Within r²SCAN-D4/SMD//B3LYP-D4, Zr-O bond breaking by OH⁻(aq) in ZrO2 modeled as a Zr(OH)3-OZr(OH)3 cluster (1 M etchant, +6 explicit H2O, hydrolytic cleavage) (remark: this method missed its lab check; includes the metal's uptake of water; the metal may hold too few waters; forms with a further bridge, which can be much lower, were left out) is found to have a Gibbs energy of the reactant complex relative to the separated reactants (25 °C) of -120.6 kJ/mol, a Gibbs energy of the transition state relative to the separated reactants (Zr-O breaks, 25 °C) of -79.1 kJ/mol and a Gibbs energy of the product complex relative to the separated reactants (25 °C) of -104.3 kJ/mol.
Within PBEsol on HSE06 geometries, a C dangling bond (backed by three Si) with added NH2 (charge 0; 0.6 Å into the amorphous SiO2 from the interface at the C face (000-1) of 4H-SiC; nearest its centre are N at 0.3 Å, H at 1.0 Å and H at 1.0 Å) in a stack of 4H-SiC slab with SiO2-covered polar surfaces (remark: atoms' shifts narrowly missed their lab check; one small model of the interface) is found to have an initial-state Si 2p binding-energy shift caused by the defect (one atom 3.4 Å from the defect's centre) of 0.08 eV, an initial-state C 1s binding-energy shift caused by the defect (one atom 3.6 Å from the defect's centre) of 0.06 eV, an initial-state Si 2p binding-energy shift caused by the defect (one atom 3.8 Å from the defect's centre) of 0.03 eV, an initial-state C 1s binding-energy shift caused by the defect (one atom 4.2 Å from the defect's centre) of 0.00 eV and an initial-state C 1s binding-energy shift caused by the defect (one atom 4.3 Å from the defect's centre) of 0.04 eV.
Within RPBE//rev-vdW-DF2, Al(N(CH3)2)2Cl/NiAl(100) (Al-terminated) (remark: the same calculation in rev-vdW-DF2 missed its lab check on binding energies) is found to have a harmonic free energy of adsorption at 10 Pa (200 °C) of -0.38 eV, a harmonic free energy of adsorption at 10 Pa (300 °C) of -0.05 eV and a harmonic free energy of adsorption at 10 Pa (400 °C) of 0.27 eV.
Within r²SCAN+rVV10, the reaction Zn-O + HBr → Zn-Br + H-O of one molecule with one Zn-O bond in amorphous-phase InGaZnO4 (at one 1.97 Å bond picked for a low product, with the attacked Zn bonded to 4 O, and the leaving O to 2 Zn and 2 In at angles of 84°, 113° and 166° to the bond, before the molecule comes) (remark: a learned potential made the glass) is found to have a Bader charge of the attacked Zn of 1.29 e and a Bader charge of the leaving O of -1.28 e.
A loss peak (mostly the antisymmetric N-H stretch of NH2 bonded to two Hf) in the infrared difference spectrum (after less before, reacting groups only, field normal to the surface, 20 cm-1 line width) of the step N-H* + SiMe3(NMe2) → N-SiMe3* + HNMe2 on aminated monoclinic HfO2(001), with 3.8 bridging NH2 and 3.8 bridging OH per nm² (1.1 nm² cell) was studied in r²SCAN+rVV10 (remark: such values missed their lab check in r2SCAN+rVV10; the product may have lower forms), where its harmonic wavenumber equals 3556 cm-1.
The reaction W-O + HCl → W-Cl + H-O of one molecule with one W-O bond in amorphous-phase WO3 (typical site: r(W–O) = 1.69 Å, attacked W bonded to 5 O, leaving O bonded to 1 W) was studied in r²SCAN+rVV10 (remark: not checked against measurements; a learned potential made the glass; its cells are open ones, with large voids; the search is unsure in glasses with a metal), where its energy of the molecule beside the bond before it reacts (relative to the free gas and the empty glass) equals 0.03 eV.
A Be_{Ga}-v_{Ga} pair in gallium arsenide (charge -1, Cs symmetry, local vibrational mode: the 3rd highest of 3) was studied in DFT (r2SCAN) (remark: the ground state's spin is unsure; a nearby empty level may soften the modes too much), where its harmonic wavenumber equals 429 cm-1 and its harmonic wavenumber (64-site cell, one k-point) equals 428 cm-1.
Within ωB97M-V/SMD//B3LYP-D4, the transformation of S(O)2(OH)(OOH) plus SiH(OH)2(SiH3) into H2SO4 plus Si(OH)3(SiH3) under aqueous conditions (purely implicit solvation in pure water, undissociated molecules at 1 M) (remark: checked against only a few measurements) is found to have a Gibbs energy of reaction at 25 °C of -470.8 kJ/mol and an electronic energy of reaction of -478.5 kJ/mol.
An Al_{As} center in aluminum arsenide (charge +4, atom: As with 5 Al at 2.47 to 2.64 Å, 2.6 Å from the defect) was studied in DFT (r2SCAN), where its Bader charge of As (ground state) equals -2.08 e and its change in the Bader charge of As (from the perfect crystal) equals -0.09 e.
The reaction 1/2 O2(g) → O(surface) on O/4H-SiC(11-20) at 14.9 O per nm², starting from the bare surface (lateral cell area of 1.07 nm²) was studied in HSE06//r²SCAN+rVV10 (remark: r2SCAN+rVV10 missed its lab check on metals; a lower structure may exist; a rebuilt layer, which a real surface needn't reach), where its mean reaction energy (from zero up to this coverage) equals -3.80 eV and its mean reaction energy (from 7.5 per nm² up to this coverage) equals -3.33 eV.
A gain peak (mostly the O-H stretch of OH bonded to Hf and Si; the higher in wavenumber of 2 such) in the infrared difference spectrum (after less before, reacting groups only, field normal to the surface, 20 cm-1 line width) of the step O-H* + HfCl4 → O-HfCl3* + HCl on fully OH-passivated Si(111) (one group on each first-layer atom) (lateral cell size 1.2 nm²) was studied in r²SCAN+rVV10 (remark: not checked against measurements; an idealized termination; the product may have lower forms), where its infrared intensity gained (per cell, as that of one line of the same height) equals 17 km/mol.
Within DFT (r2SCAN), an O atom (bonded to 3 In and 1 Zn; 3.63 Å from the defect) at an O vacancy (charge +2; the missing O was bonded to 3 In and 1 Zn; nearest metals In at 2.0 Å, Zn at 2.2 Å, In at 2.4 Å, In at 2.5 Å and In at 3.5 Å) in non-crystalline In-Zn oxide of metal composition In:Zn = 1:1 (remark: such values missed their lab check; a learned potential made the glass) is found to have a quadrupole coupling C_Q of ¹⁷O of -1.44 MHz and a field-gradient asymmetry η of 0.24.
Within hybrid DFT (HSE06), a silicon vacancy near the interface between SiO2 and Si0.75Ge0.25(110) strained to the Si lattice (z = 2.9 Å into Si0.75Ge0.25, with z = 0 at interface 1, site surrounded by 2 Ge and 2 Si nearest neighbours) (remark: one site in one model; includes a wider rearrangement of the stack; its rebonding leaves an atom further out short of a bond; not converged with the cell's size; this method missed its lab check; includes rebonding) is found to have a mass-weighted displacement ΔQ between the charge states (0/-2) of 15.3 amu^½ Å.
Within optB88-vdW//rev-vdW-DF2, the reaction CH3OH* → CH3O* + H* on Mo(110) precovered with 1.8 CH2CHCHCH2 per nm² (1.12 nm² cell) (remark: not checked against measurements; the layer has a lower arrangement that the search missed) is found to have a reaction energy (each species adsorbed separately) of -1.68 eV.
cluster of 5 Pd atoms on Ti(0001) (lowest-energy structure found, unreacted with the surface) was studied in RPBE (remark: the same calculation in r2SCAN+rVV10 missed its lab check; a larger cell may hold a lower, longer shape; the slab's magnetism may be an artefact; this method wrongly makes the bulk metal magnetic), where its energy per atom relative to the bulk metal equals -1.19 eV.
The W recoil in tungsten disulfide (2H, PKA with 6 S neighbours, 150 atoms, T = 0 K, r2SCAN+rVV10 lattice, ≈3° from the reverse of one bond vector, 42° from the closest bond vector, θ_c = 47°, passing 1.3 Å from the S atom 3.8 Å ahead, one run with E_PKA = 20.6 eV) was studied in DFT (r2SCAN) (remark: not checked against measurements), where its potential energy over the perfect crystal's (at the trajectory's highest frame) equals 15.88 eV.